Calculated properties

AlNbO<sub>4</sub> on an InAs substrate | r2SCAN with hybrid band edges (remark: a learned potential made the glass; this method failed its lab check) | conduction band offset (CBO, barrier for electrons): 2.671 eV | valence band offset (VBO, barrier for holes): 2.96 eV
antifluorite-structured Li<sub>2</sub>O(111)–Au(001) interface | r2SCAN+rVV10 with HSE06 band edges | φ<sub>Bn</sub>: 5.12 eV
fcc Rh(110)/trigonal Si<sub>3</sub>N<sub>4</sub>(10-10) | r2SCAN+rVV10 with HSE06 band edges (remark: this method failed a lab check: a barrier's change between two metals on one substrate) | φ<sub>Bn</sub>: 4.00 eV | φ<sub>Bp</sub>: 2.15 eV
orthorhombic CrB(021)/rhombohedral ZnTiO<sub>3</sub>(01-15) | r2SCAN+rVV10 with HSE06 band edges (remark: this method failed a lab check: a barrier's change between two metals on one substrate) | φ<sub>Bn</sub>: 1.27 eV | φ<sub>Bp</sub>: 3.49 eV
fluorite-type NiSi<sub>2</sub>(110)/α-NdB<sub>3</sub>O<sub>6</sub>(10-1) | r2SCAN+rVV10 with HSE06 band edges (remark: this method failed a lab check: a barrier's change between two metals on one substrate; 4f levels left out) | φ<sub>Bn</sub>: 4.20 eV | φ<sub>Bp</sub>: 3.25 eV
C(110) (diamond type)–Pt<sub>3</sub>Sn(111) interface | r2SCAN+rVV10 with HSE06 band edges | φ<sub>Bn</sub>: 4.00 eV
VSi2 on Si(111), with segregated W | r2SCAN with HSE06 band edges (remark: this method failed its lab check) | φ<sub>Bn</sub>: 0.59 eV | φ<sub>Bp</sub>: 0.53 eV
interface between Au<sub>2</sub>Ga and BP(001) | r2SCAN with HSE06 band edges (remark: this method failed its lab check) | φ<sub>Bn</sub>: 1.01 eV | φ<sub>Bp</sub>: 0.94 eV
rhombohedral trifluoride-structured AlF<sub>3</sub>(10−10)–Al(001) interface | r2SCAN+rVV10 with HSE06 band edges | φ<sub>Bn</sub>: 2.09 eV
interface between MoP and 4H-SiC(000-1) | r2SCAN with HSE06 band edges (remark: this method failed its lab check) | φ<sub>Bn</sub>: -0.12 eV | φ<sub>Bp</sub>: 3.26 eV
interface between NiGe and H-terminated diamond(001) | r2SCAN with HSE06 band edges (remark: this method failed its lab check) | φ<sub>Bn</sub>: 4.89 eV | φ<sub>Bp</sub>: 0.40 eV
interface between VNi<sub>2</sub> and InP(001) | r2SCAN with HSE06 band edges (remark: this method failed its lab check) | φ<sub>Bn</sub>: 0.42 eV | φ<sub>Bp</sub>: 0.91 eV
amorphous B0.9Y0.1O0.91N0.39 on GaN | r2SCAN with hybrid band edges (remark: a learned potential made the glass; this method failed a lab check: barrier for electrons) | conduction band offset (CBO, barrier for electrons): 3.608 eV
P6/mmm TiB2(10-11) on I-42d CdSnP2(110) | r2SCAN+rVV10 with HSE06 band edges (remark: this method failed a lab check: a barrier's change between two metals on one substrate) | φ<sub>Bn</sub>: 0.16 eV | φ<sub>Bp</sub>: 1.04 eV
ZrNi on AlN(0001) | r2SCAN with HSE06 band edges (remark: this method failed its lab check) | φ<sub>Bn</sub>: 2.70 eV | φ<sub>Bp</sub>: 2.91 eV
SrCaO (Sr content 60%) on a GaN substrate | r2SCAN with hybrid band edges (remark: a learned potential made the glass; this method failed a lab check: barrier for electrons) | conduction band offset (CBO, barrier for electrons): 1.085 eV